Computed values

| formula | space group | case | method | remark | result |
|---|---|---|---|---|---|
| adsorbed Ru(CH3) on Ru(0001) | - | - | rev-vdW-DF2 | - | adsorbate net charge from Bader charge analysis -0.02 e; change in work function due to adsorption of one adsorbate per 1.02 nm² -0.26 eV; maximum harmonic vibrational wavenumber of the adsorbate 3005 cm^-1 |
| gas-phase reaction SnCl3(OH) → SnCl3 + OH | - | - | a collision-limit estimate on r²SCAN-D4//PBE0-D3(BJ) | not checked against measurements | log10 of an upper bound on the high-pressure rate constant in s⁻¹ at 200 °C -20.1; log10 of an upper bound on the high-pressure rate constant in s⁻¹ at 300 °C -13.6; log10 of an upper bound on the high-pressure rate constant in s⁻¹ at 400 °C -9.0 |
| wurtzite GaN alloyed with Ca and Hf at 8.33% and 8.33% of the cation sites, respectively | - | (0001) thin film under +2% biaxial strain, one quasirandom Ga40Ca4Hf4N48 supercell | r2SCAN meta-GGA | not checked against measurements | unit-cell dimension a 3.335 Å; lattice constant c 5.161 Å |
| LaF3 (0001) | - | reaction La* + F* + H(Me2amd)(g) → La(Me2amd)* + HF(g) (Me2amd = N,N'-dimethylacetamidinate) at a top La atom (originally bonded to 9 F), 1.33 nm² supercell | r²SCAN+rVV10 | not checked against measurements | energy change on ligand uptake 0.91 eV |
| clean W(110) single-crystal surface | - | ordered monolayer of the thiol C8H18S (R-SH → RS* + ½ H2, R = octyl), coverage 3.54 molecules nm⁻², 1 per surface cell | rev-vdW-DF2 | this kind of calculation missed its lab check; such changes were mostly too negative | work function difference (coated minus uncoated) -2.13 eV |
| melt-quenched amorphous InGaZnO4 (quench rate 270 K/ps) | - | O atom (bonded to 3 In and 1 Zn; 3.40 Å from the defect) at interstitial H (charge -1; as H on metal; nearest metals In at 1.8 Å, Zn at 2.0 Å, Zn at 2.5 Å, Ga at 3.2 Å and Zn at 3.2 Å) | r2SCAN meta-GGA | such values missed their lab check; a learned potential made the glass; usually not the lowest form at this charge; includes a lasting rearrangement of the glass | ¹⁷O quadrupolar coupling constant C_Q 2.85 MHz; ηQ 0.72 |
| clean Cu(111) single-crystal surface | - | ordered monolayer of the alkyne C12H5F17 (R-C≡CH → RCC* + ½ H2, R = 1H,1H,2H,2H-perfluorodecyl), coverage 3.04 molecules nm⁻², 1 per surface cell | optB88-vdW on rev-vdW-DF2 geometries | this kind of calculation missed its lab check; such changes were mostly too negative; noisy by about 0.05 eV | work function difference (coated minus uncoated) -0.38 eV |
| conversion of adsorbed NH2 and adsorbed oxygen into adsorbed NH and adsorbed OH on Al/Rh-terminated RhAl(110) | - | - | RPBE//rev-vdW-DF2 | - | reaction barrier referenced to the separately adsorbed reactants 1.19 eV |
| Cr(CO)6 adsorbed on bare Mo(110) | - | coverage 0.89 per nm², intact | vdW-DF2 | - | shortest bond from adsorbate C to surface Mo 2.19 Å |
| Re | P63/mmc | neutral Re vacancy | PBEsol on r²SCAN geometries | not checked against measurements | formation energy E_f 3.49 eV |
| gaseous Fe(O2CH) | - | name: (formato)iron | ωB97M-V//ωB97X-D3(BJ) | a ground state's spin is unsure | ΔE_relax (cation, neutral geometry → cation geometry) -0.24 eV; change in anion energy upon geometry optimization from the neutral structure -0.11 eV |
| lithium metaniobate (LiNbO3) | R3c, no. 161 | LiNbO3-type, (01-12)[01-1-1] shear, other stress components relaxed | r2SCAN meta-GGA | - | relative volume change at 15.8% shear strain 1.8 %; relative volume change at 16.6% shear strain 2.1 % |
| the reaction AlCpCl2* → AlCl2* + (Cp)* on Al/Ir-terminated IrAl(110) | - | - | rev-vdW-DF2 | - | aluminum-carbon distance in the activated complex (bond being broken) 3.54 Å; ν_imag of the transition state (magnitude, slab frozen) 132 cm^-1; Bader charge on the adsorbate in the transition state (net) 0.03 e; ZPE correction to the forward barrier -0.06 eV |
| hafnium zirconate (HfZrO4) | Pc, no. 7 | H interstitial neighboring F incorporated on the O sublattice (H_i–F_O), polar orthorhombic phase, Hf and Zr in alternate (001) planes, charge -1, spin 1/2, on the O site with 1 Hf and 2 Zr at a mean 2.11 Å, about C1 symmetry, nucleus: Zr with 1 H at 2.04 Å, 6 O at 2.06 to 2.55 Å and 1 F at 2.50 Å, 3.51 Å from the atom with the most spin | r²SCAN on HSE06 geometries | hardly checked against measurements for such a metal; this charge is never the stable one; much of the isotropic part may be the PAW potential's error; the isotropic part is numerically unsure by about 3 MHz; the orbital term is left out, and may be large; the isotropic part lacks core polarization; in a test radical the isotropic part was over 25% off the all-electron value | ⁹¹Zr isotropic hyperfine coupling constant 15.9 MHz |
| amorphous indium zinc oxide with an atomic In:Zn ratio of 1:2 | - | In atom (bonded to 5 O; 3.21 Å from the defect) at an O vacancy holding one H (charge -1; as H on metal; the missing O was bonded to 1 In and 2 Zn; nearest metals Zn at 1.8 Å, Zn at 2.0 Å, In at 2.2 Å, In at 3.2 Å and Zn at 3.3 Å) | LAK on r²SCAN geometries | such values missed their lab check, which had only other elements; a learned potential made the glass; it may ionize in a larger cell; metals trap two of the electrons, and in HSE06 such forms are almost never as stable as charge +1 | ¹¹⁵In quadrupole coupling C_Q (eQV_zz/h) 313 MHz |
| sellaite (magnesium difluoride) | - | In incorporated on the Mg sublattice (InMg) | r2SCAN meta-GGA | - | In–F nearest-neighbour bond length for charge +1 2.06 Å; distance of the In atom from the lattice site, charge +1 0.00 Å; In–F nearest-neighbour bond length for charge -1 2.34 Å; distance of the In atom from the lattice site, charge -1 0.37 Å |
| the gas-phase dissociative electron attachment e⁻ + SiF(OSiH3) → Si(OSiH3)⁻ + F | - | - | ωB97M-V//ωB97X-D3(BJ) | not checked against measurements | thermodynamic energy threshold E_thr at 0 K 5.96 eV |
| cubic scandium sesquioxide | Ia-3, no. 206 | H interstitial neighboring a H interstitial (H_i–H_i), ground-state structure at each charge state q | r2SCAN meta-GGA | the pair may not be bound; not checked against measurements | lowest eigenvalue of the elastic dipole tensor in charge state +2, with the Fermi level at the VBM (positive for lattice expansion) 4.5 eV; median eigenvalue of Pij for q = +2 and EF = Ev (positive = lattice expansion) 6.2 eV; largest principal elastic dipole component, q = +2, Fermi level referenced to and set at the VBM (positive sign for lattice dilation) 9.0 eV |
| NO on hydroxylated monoclinic ZrO2(-111) with 4.5 bridging OH per nm² | - | undissociated, 0.75 molecules/nm² | RPBE-D3//r²SCAN+rVV10 | not checked against measurements | Ead (negative values indicate attraction to the surface) -0.33 eV |
| surface of dried amorphous SiO2, with exposed Si atoms under strain and 1.4 free OH per square nanometre | - | C atom (bonded to 2 H, C and Si) of intact adsorbed Si(nPr)(OMe)3, adsorbed at an areal density of 0.69/nm² | r²SCAN+rVV10 | one small patch, and a learned potential made the glass; the surface is metastable, as it has a lower form | C–H bond length 1.10 Å; carbon–carbon bond length 1.53 Å; C–Si bond length 1.85 Å; z coordinate relative to the highest non-hydrogen atom of the slab without adsorbate 2.2 Å |
| the gas-phase dissociative ionization e⁻ + RhOBr → RhO + Br⁺ + 2 e⁻ | - | - | B2GP-PLYP-D3(BJ)//ωB97X-D3(BJ) | not checked against measurements | thermodynamic energy threshold E_thr at 0 K 14.51 eV |
| 4H-carborundum | - | silicon divacancy (VSi–VSi), both on k sites of Si, spin moment 3 μB in charge state -1 and 4 μB in charge state -2 | HSE06 hybrid DFT | the same atoms are lower as another defect; the spin is unsure; the pair isn't bound at some charges | ΔQ (-1/-2) 3.49 amu^½ Å; largest atomic displacement between the -1 and -2 charge states 0.47 Å |
| bare (100) facet of MgO | - | reaction Mg* + CH3SH(g) → Mg(SCH3)* + H* (on O) at a top Mg atom (originally bonded to 5 O), 1.41 nm² supercell | r²SCAN+rVV10 | not checked against measurements | energy change on ligand uptake -0.54 eV |
| C | Fd-3m | interstitial Co, charge -1, no free-carrier scattering, 1e20 defects/cm³ | HSE06 (partly with r²SCAN force constants) + T-matrix and Boltzmann transport | the same calculation in r2SCAN missed its lab check on dopants that give free carriers; from a small supercell, whose images affect the defect strongly | reduction in lattice thermal conductivity at 300 K 83 %; thermal resistivity increment ΔW (300 K) 1.9 m K/kW |
| the reaction NH2* → NH* + H* on Rh(111) precovered with 6.0 NH per nm² | - | 1.01 nm² cell | optB88-vdW//rev-vdW-DF2 | not checked against measurements | reaction energy for separately adsorbed reactants and products 0.13 eV |
| the gas-phase reaction Ge(NEtMe)4 → GeH(NEtMe)3 + MeN=CHMe | - | - | transition-state theory on ωB97M-V//PBE0-D3(BJ) | not checked against measurements | log10[k∞(200 °C)/s⁻¹] -19.1; log10[k∞(300 °C)/s⁻¹] -13.4; log10[k∞(400 °C)/s⁻¹] -9.3 |
| vanadium disilicide (VSi2) | P6222, no. 180 | freestanding NW (wire axis ∥ [2-1-10], D = 0.65 nm), 12 atoms per unit cell, composition V4Si8 | r2SCAN meta-GGA | partly reconstructed from the ideal cut; magnetic here, unlike the bulk, perhaps spuriously; functionals differ widely on its moments | electronic density of states at the Fermi energy, N(EF) 0.221 states/(eV atom) |
| Ge dangling bond backed by two Si and one Ge near the interface of SiO2 on relaxed Si0.5Ge0.5(001) | - | 0.9 Å into the Si0.5Ge0.5 from interface 1, total charge +1, reaction: Ge-H + H on an anion → bare Ge + H2 | r2SCAN meta-GGA | one path at one site in one model; the same calculation in HSE06 missed its lab check | transition-state energy relative to an isolated neutral dangling bond, gas-phase H2 and a hole at the valence-band maximum of Si0.5Ge0.5 1.05 eV; final-state energy relative to the isolated neutral dangling bond, gas-phase H2 and a hole at the Si0.5Ge0.5 VBM 0.54 eV |
| gas-phase dissociative ionization e⁻ + Sn(allyl)Cl3 → Sn(allyl)Cl2⁺ (rearranged) + Cl + 2 e⁻ | - | - | ωB97M-V//ωB97X-D3(BJ) | not checked against measurements | thermodynamic energy threshold E_thr at 0 K 10.77 eV |
| hydrolytic cleavage of the indium–phosphorus bond of the InP model compound In(OH)2(H2O)-PH2 by H2O in an aqueous medium | - | no further explicit waters, etchant at 1 mol/L, hydrolysis | ωB97M-V/C-PCM//B3LYP-D4 | this method missed its lab check; a lower path may exist; the metal has fewer neighbors than in many solids, so may react far more easily than its film; the metal may hold too few waters; ωB97M-V's barriers on metals are below measured ones | ΔG‡ at 25 °C (maximum rise in G from the reactants or any prior minimum) 136.0 kJ mol⁻¹; lg(k/s⁻¹) per bond from Eyring theory in pure H2O at 25 °C -11.0 |
| single Mo adatom on 1 ML pseudomorphic Cu/Co(0001) | - | - | RPBE | the added element's arrangement is assumed | dTS(ad–Cu), shortest, lowest-barrier hop 2.58 Å; perpendicular height at the transition state for the most favourable hop, referenced to the clean surface's highest atom 2.13 Å; net atomic charge from Bader analysis at the saddle of the easiest hop 0.39 e; absolute value of the Hirshfeld-projected spin moment on the adatom, easiest-hop TS 4.07 μ_B |
| Mo((CH3)3CN) adsorbed on Si-terminated Mo5Si3(110) | - | - | rev-vdW-DF2 | - | adsorbate net charge from Bader charge analysis -0.43 e; change in work function due to adsorption of one adsorbate per 1.01 nm² -0.89 eV; maximum harmonic vibrational wavenumber of the adsorbate 3020 cm^-1 |